First-principles data

monoclinic K₃TlIn₂Cl₆ (potassium thallium indium chloride) (C2/m) was studied in r²SCAN+rVV10 shifted to the HSE06 gap, where its photon energy at which the direct absorption coefficient reaches 1 μm⁻¹ equals 4.06 eV, its computed energy difference ΔE (absorption onset minus band gap) equals 0.15 eV, its photon energy at which the direct absorption coefficient reaches 10 μm⁻¹ equals 4.29 eV, its absorption coefficient at 589 nm from direct transitions equals 0.00 per μm and its ideal solar cell efficiency η (thickness L = 0.5 μm, direct absorption) equals 0.0 %.

Within r2SCAN, Li2Sc2PaSe6 (C2/m) is found to have a Pa spin moment magnitude (with SOC) of 0.85 μB and a net spin magnetic moment including spin–orbit interaction of 0.93 μB per formula unit.

LaNi2Ir3 (P6/mmm) was studied in r2SCAN, where its bulk elastic modulus equals 214 GPa.

Within r²SCAN+rVV10, rhombohedral Ba-Sr-Zn-Al compound BaSrZnAl (R3m) is found to have an imaginary part of the dielectric constant due to interband transitions at 0.5 eV of 50, an imaginary part of the dielectric constant due to interband transitions at 0.75 eV of 39, an imaginary part of the dielectric constant due to interband transitions at 1 eV of 30, an imaginary part of the dielectric constant due to interband transitions at 1.25 eV of 24, an imaginary part of the dielectric constant due to interband transitions at 1.5 eV of 21 and an imaginary part of the dielectric constant due to interband transitions at 2 eV of 8.4.

tetragonal Cr-Pd-Pt compound CrPdPt₆ (P4/mmm) was studied in r2SCAN, where its average Bader charge of Cr equals 1.23 e, its average Bader charge of Pd equals 0.15 e and its average Bader charge of Pt equals -0.23 e.

trigonal Np₂AmO₆ (neptunium americium oxide) (P3̄m1) was studied in r²SCAN+U, where its formation energy equals -3.5 eV/atom.

CaNi4Cu8 (I4/mmm) was studied in r2SCAN, where its average Bader volume of Ca equals 12.2 Å3, its average Bader volume of Ni equals 12.2 Å3 and its average Bader volume of Cu equals 12.7 Å3.

monoclinic Pb₃AgBr₆Cl₂ (C2/m) was studied in r²SCAN+rVV10, where its saturation magnetization equals 0.029 T and its electron spin polarisation at εF equals -47 %.

monoclinic Ca₂ZnGe (calcium zinc germanide) (P2₁/m) was studied in r2SCAN, where its partial DOS of Ca 3d states at EF per eV and Ca atom equals 0.066, its partial DOS of Zn 3d states at EF per eV and Zn atom equals 0.001, its partial DOS of Ge 4s states at EF per eV and Ge atom equals 0.002 and its partial DOS of Ge 4p states at EF per eV and Ge atom equals 0.076.

Within r2SCAN, orthorhombic La-Cu-Zn compound La₃Cu₉Zn₂ (Immm) is found to have an intensity reflection coefficient at 450 nm of 53 %, an intensity reflection coefficient at 550 nm of 61 %, an intensity reflection coefficient at 633 nm of 64 % and an intensity reflection coefficient at 650 nm of 65 %.

Ta4CoRh5 (P-1) was studied in r2SCAN, where its free-carrier plasma frequency equals 2.41 eV, its vF,rms equals 2.09 ×10⁵ m/s, its ρ0λ product equals 20.0 ×10⁻¹⁶ Ω m², its ħω_p,min equals 2.13 eV, its maximum plasma energy ħω_p equals 2.68 eV and its resistivity–mean free path product along the best axis equals 17.1 ×10⁻¹⁶ Ω m².

Within r²SCAN+U, monoclinic ZnTiVP₃O₁₂ (Cc) is found to have an n-type DOS effective mass of 11 mₑ, a conduction band effective density of states Nc at room temperature of 9.8e+20 per cm³, a CB1–CB2 separation within the CBM spin channel of 0.00 eV, a spin splitting between the conduction band edges of 0.06 eV, an effective mass of a hole (m*h) of 9.0 mₑ and a valence-band density-of-states effective mass of 4.5 mₑ.

Within r2SCAN, hexagonal Ba-Zn-Sn compound BaZnSn (P6̄m2) is found to have a barium 5p occupation number per atom of 6.0, a centroid of the occupied Ba 5p PDOS (EF = 0) of -14.02 eV, a zinc 3d occupation number per atom of 10, a centroid of the occupied Zn 3d PDOS (EF = 0) of -7.45 eV, a tin 5s occupation number per atom of 1.7 and a centroid of the occupied Sn 5s PDOS (EF = 0) of -7.18 eV.

Within r2SCAN, tetragonal Th₂Ru₆C₅ (thorium ruthenium carbide) (P4/mbm) is found to have a shear modulus of 121 GPa, a Young's modulus E of 314 GPa, a lateral contraction ratio ν of 0.30, a D_calc of 10.8 g/cc, a bulk modulus of elasticity of 255 GPa and a universal anisotropy index (5G_V/GR + KV/KR − 6) of 0.15.

Within r²SCAN+U, orthorhombic VMnSbO₆ (Pbcn) is found to have a V quadrupolar coupling constant CQ (absolute value) of 5.65 MHz, a V NQR frequency ν_NQR (highest line) of 1.21 MHz, an electric field gradient (EFG) Vzz at antimony nuclei of -4.06 ×10²¹ V/m², an asymmetry parameter of the electric field gradient at Sb of 0.60, a Sb quadrupolar coupling constant CQ (absolute value) of 53.4 MHz and a Sb NQR frequency ν_NQR (highest line) of 15.1 MHz.

tetragonal Ba₃PbBr₈ (barium lead bromide) (I4/mmm) was studied in HSE06, where its computed direct gap Eg^dir equals 4.68 eV, its computed band-gap energy (incl. SOC) equals 3.87 eV and its computed Eg^dir (with SOC) equals 3.87 eV.